Calculated properties

harmonic transition-state theory on rev-vdW-DF2 gives the elementary step MoO(NH2)(OH)* → MoO(NH2)* + OH* on the Mo/N termination of β-Mo2N(001) (remark: this method missed its lab check on barriers) a log10 of the forward rate constant in s⁻¹ (200 °C) of 9.0, a log10 of the forward rate constant in s⁻¹ (300 °C) of 9.8, a log10 of the forward rate constant in s⁻¹ (400 °C) of 10.3 and a log10 of the backward rate constant in s⁻¹ (300 °C, per site at unit coverages) of 9.8. harmonic transition-state theory on RPBE//rev-vdW-DF2 predicts that the reaction Ir(CH2CHCH2)2* → Ir(CH2CHCH2)* + CH2CHCH2* on Ir(111) (remark: the saddle is mainly another motion than the bond's breaking) has a log10 of the forward rate constant in s⁻¹ (200 °C) of 5.8, a log10 of the forward rate constant in s⁻¹ (300 °C) of 7.0, a log10 of the forward rate constant in s⁻¹ (400 °C) of 7.9 and a log10 of the backward rate constant in s⁻¹ (300 °C, per site at unit coverages) of 1.8. harmonic transition-state theory on r²SCAN+rVV10//rev-vdW-DF2 gives SiHOC(CH3)(CHC(CH3)(O))* → acac* + SiH* on Mo(110) (acac: acetylacetonate) (remark: the same calculation in rev-vdW-DF2 missed its lab check on barriers) a log10 of the forward rate constant in s⁻¹ (200 °C) of 12.3, a log10 of the forward rate constant in s⁻¹ (300 °C) of 12.4, a log10 of the forward rate constant in s⁻¹ (400 °C) of 12.5 and a log10 of the backward rate constant in s⁻¹ (300 °C, per site at unit coverages) of 4.5. harmonic transition-state theory on rev-vdW-DF2 predicts that the reaction HBr* + O* → OH* + Br* on Si-terminated tetragonal MoSi2(112) (remark: this method missed its lab check on barriers; the surface itself rearranges) has a log10 of the forward rate constant in s⁻¹ (200 °C, per site at unit coverages) of 12.4, a log10 of the forward rate constant in s⁻¹ (300 °C, per site at unit coverages) of 12.3, a log10 of the forward rate constant in s⁻¹ (400 °C, per site at unit coverages) of 12.2 and a log10 of the backward rate constant in s⁻¹ (300 °C, per site at unit coverages) of -1.6. harmonic transition-state theory on rev-vdW-DF2 gives the Al(C2H5)Cl* fragmentation step giving AlCl* + C2H5* on an IrAl(110) slab with an Al/Ir mixed termination (remark: this method missed its lab check on barriers) a log10 of the forward rate constant in s⁻¹ (200 °C) of 6.1, a log10 of the forward rate constant in s⁻¹ (300 °C) of 7.1, a log10 of the forward rate constant in s⁻¹ (400 °C) of 7.9 and a log10 of the backward rate constant in s⁻¹ (300 °C, per site at unit coverages) of 5.4. harmonic transition-state theory on RPBE//rev-vdW-DF2 predicts that the surface reaction CH3N(C)CHCN(CH2)CH3_ads → CH3N(C)CHCN(CH)CH3_ads + H_ads on single-crystal Co(0001) has a log10 of the forward rate constant in s⁻¹ (200 °C) of 8.4, a log10 of the forward rate constant in s⁻¹ (300 °C) of 9.3, a log10 of the forward rate constant in s⁻¹ (400 °C) of 9.9 and a log10 of the backward rate constant in s⁻¹ (300 °C, per site at unit coverages) of 5.7. harmonic transition-state theory on r²SCAN+rVV10//rev-vdW-DF2 predicts that the reaction Ti(N(CH3)2)3(Cp)* + H* → Ti(N(CH3)2)3* + CpH* on Al-terminated γ-TiAl(110) (remark: the same calculation in rev-vdW-DF2 missed its lab check on barriers; the energy of spin polarization is rev-vdW-DF2's; the program warned about an electronic state; only an estimate, as no saddle converged; the slab's lower magnetic state isn't used) has a log10 of the forward rate constant in s⁻¹ (200 °C, per site at unit coverages) of -6.0, a log10 of the forward rate constant in s⁻¹ (300 °C, per site at unit coverages) of -2.6, a log10 of the forward rate constant in s⁻¹ (400 °C, per site at unit coverages) of -0.2 and a log10 of the backward rate constant in s⁻¹ (300 °C, per site at unit coverages) of -5.5. harmonic transition-state theory on r²SCAN+rVV10//rev-vdW-DF2 predicts that Ti(CH3)Cl(ads) → Ti(CH3)(ads) + Cl(ads) on Si-terminated C54-phase TiSi2(111) (remark: the same calculation in rev-vdW-DF2 missed its lab check on barriers) has a log10 of the forward rate constant in s⁻¹ (200 °C) of 4.9, a log10 of the forward rate constant in s⁻¹ (300 °C) of 6.4, a log10 of the forward rate constant in s⁻¹ (400 °C) of 7.5 and a log10 of the backward rate constant in s⁻¹ (300 °C, per site at unit coverages) of 10.3. harmonic transition-state theory on rev-vdW-DF2 gives the surface reaction SiCl3F* → SiCl2F* + Cl* on the Si-terminated MnP-type RhSi(011) surface (axes b < a < c) (remark: this method missed its lab check on barriers; further bonds break past the saddle) a log10 of the forward rate constant in s⁻¹ (200 °C) of 3.7, a log10 of the forward rate constant in s⁻¹ (300 °C) of 5.2, a log10 of the forward rate constant in s⁻¹ (400 °C) of 6.3, a log10 of the backward rate constant in s⁻¹ (300 °C, per site at unit coverages) of -6.1 and a log10 of the reaction probability per collision from the gas (300 °C) of -7.6. harmonic transition-state theory on rev-vdW-DF2 gives the reaction Zn(C2H5)F* → ZnF* + C2H5* on W(110) (remark: this method missed its lab check on barriers; an adsorbate has partly split; no saddle, as the path falls straight to the products; further bonds break past the saddle) a log10 of the forward rate constant in s⁻¹ (200 °C) of 12.2, a log10 of the forward rate constant in s⁻¹ (300 °C) of 12.0 and a log10 of the forward rate constant in s⁻¹ (400 °C) of 11.8. harmonic transition-state theory on r²SCAN+rVV10//rev-vdW-DF2 predicts that the I-elimination step SiIN(C(CH3)(NCH3))(CH3)(ad) → SiN(C(CH3)(NCH3))(CH3)(ad) + I(ad) on the Ni termination of δ-Ni2Si(100) (axis convention b < a < c) (remark: the same calculation in rev-vdW-DF2 missed its lab check on barriers; an adsorbate has partly split) has a log10 of the forward rate constant in s⁻¹ (200 °C) of 11.5, a log10 of the forward rate constant in s⁻¹ (300 °C) of 11.6 and a log10 of the forward rate constant in s⁻¹ (400 °C) of 11.7. harmonic transition-state theory on RPBE//rev-vdW-DF2 gives the reaction NH3* + I* → NH2* + HI* on Si-terminated ZrSi2(021) (axes c < a < b) a log10 of the forward rate constant in s⁻¹ (200 °C, per site at unit coverages) of -1.5, a log10 of the forward rate constant in s⁻¹ (300 °C, per site at unit coverages) of 0.9, a log10 of the forward rate constant in s⁻¹ (400 °C, per site at unit coverages) of 2.7 and a log10 of the backward rate constant in s⁻¹ (300 °C, per site at unit coverages) of 7.7.